Simulation summary

Q: What does DFT (r2SCAN) give for intermetallic SrAu2 [Imma]?
A: The √⟨u²⟩ per Cartesian component for Sr at 0 K is 0.045 Å and the √⟨u²⟩ per Cartesian component for Au at 0 K is 0.039 Å.

Q: What does r2SCAN+U give for the potassium manganese uranium oxide K2MnU3O11 [R-3c]?
A: The √⟨u²⟩ per Cartesian component for K at 0 K is 0.059 Å, the √⟨u²⟩ per Cartesian component for Mn at 0 K is 0.046 Å, the √⟨u²⟩ per Cartesian component for U at 0 K is 0.026 Å and the √⟨u²⟩ per Cartesian component for O at 0 K is 0.061 Å.

Task: estimate the DFT (r2SCAN) result for CaFe2O4-type BaHo2O4.
Answer: √⟨u²⟩ per Cartesian component for Ba at 0 K 0.035 Å, √⟨u²⟩ per Cartesian component for Ho at 0 K 0.030 Å and √⟨u²⟩ per Cartesian component for O at 0 K 0.057 Å

Q: What does DFT (r2SCAN) give for the copper chromium tin sulfide Cu2Cr3SnS8 [R-3m]?
A: The √⟨u²⟩ per Cartesian component for Cu at 0 K is 0.047 Å, the √⟨u²⟩ per Cartesian component for Cr at 0 K is 0.042 Å, the √⟨u²⟩ per Cartesian component for Sn at 0 K is 0.037 Å and the √⟨u²⟩ per Cartesian component for S at 0 K is 0.048 Å.

Q: What does DFT (r2SCAN) give for MgRh6As4 [P-6m2]?
A: The √⟨u²⟩ per Cartesian component for Mg at 0 K is 0.070 Å, the √⟨u²⟩ per Cartesian component for Rh at 0 K is 0.037 Å and the √⟨u²⟩ per Cartesian component for As at 0 K is 0.037 Å.

Q: What does DFT (r2SCAN) give for BiSc(BO3)2 [R-3]?
A: The √⟨u²⟩ per Cartesian component for Bi at 0 K is 0.032 Å, the √⟨u²⟩ per Cartesian component for Sc at 0 K is 0.041 Å, the √⟨u²⟩ per Cartesian component for B at 0 K is 0.053 Å and the √⟨u²⟩ per Cartesian component for O at 0 K is 0.060 Å.

Task: estimate the DFT (r2SCAN) result for the strontium scandium iridium oxide SrScIrO6 [P312].
Answer: √⟨u²⟩ per Cartesian component for Sr at 0 K 0.043 Å, √⟨u²⟩ per Cartesian component for Sc at 0 K 0.047 Å, √⟨u²⟩ per Cartesian component for Ir at 0 K 0.030 Å and √⟨u²⟩ per Cartesian component for O at 0 K 0.060 Å

Q: What does r2SCAN+rVV10 give for CuAu-ordered In0.5Ga0.5Sb [P-4m2]?
A: The √⟨u²⟩ per Cartesian component for In at 0 K is 0.043 Å, the √⟨u²⟩ per Cartesian component for Ga at 0 K is 0.047 Å and the √⟨u²⟩ per Cartesian component for Sb at 0 K is 0.040 Å.